DFT (PBEsol) predicts that the (10-11) surface plane of PdAu2 in R-3m, #166 (8.6 Å thin film) has a calculated E_gap of 0.00 eV. DFT (PBEsol) gives ordered Ta0.8125Nb0.1875 in Amm2, #38 a DOS within ~0.4 eV of EF of 1.294 states/eV per atom. hybrid DFT (HSE06) predicts that the (001) surface of NiSbTe in P213 (9.4 Å film) (remark: doubtful: it includes the strain energy of another functional's geometry) has a surface energy σ of 0.40 J/m². DFT (PBEsol) gives Mn2PdNi3 in P2/m, #10 (remark: doubtful: it relaxed to a cell whose proportions differ from the given one's by over 8%) a net magnetic moment μ of 1.42 μB per atom. DFT (PBEsol) gives CrCo5 in Pm, #6 (remark: doubtful: it relaxed to a cell whose proportions differ from the given one's by over 8%) a calculated E_gap of 0.00 eV. DFT-LDA gives a thin film exposing the (010) face of TiNb3Ga2 (film thickness ~13 Å, plane indexed on the ordered lattice, Al replacing the outermost Ga atoms) a calculated E_gap of 0.00 eV. DFT (r2SCAN) predicts that a B(Si) center (site 1 of 10) in SnSi5 in P3m1, #156 (substituted fraction x = 1/30) has a cell parameter a of 3.917 Å, a c of 19.63 Å, an average distance from the impurity site to the 4 nearest atoms of 2.245 Å and a per-atom volume change ΔV/V0 of -2.472 %. GAM predicts that an isolated sheet of VPt3S3Se5 in Cm, #8 (thickness of 2 layers) (remark: doubtful) has an ionization potential (IP) of 5.25 eV.